DFT results

hybrid DFT (HSE06) gives the point defect Bᵢ in alpha-quartz silicon dioxide (charge +2, spin 1/2, about C1 symmetry, nucleus: O with 1 B at 1.48 Å and 2 Si at 1.77 to 1.79 Å, 1.48 Å from the atom with the most spin) (remark: this charge is never the stable one) an integrated p spin density inside the atomic PAW sphere of 0.010 electrons. hybrid DFT (HSE06) predicts that Au on Hf's site in monoclinic HfO2 in P21/c (charge 0, spin 1/2, about C1 symmetry, nucleus: O with 1 Au at 1.98 Å and 2 Hf at 2.09 to 2.13 Å, 2.77 Å from the atom with the most spin) (remark: this charge is never the stable one) has an integrated p spin density inside the atomic PAW sphere of 0.016 electrons.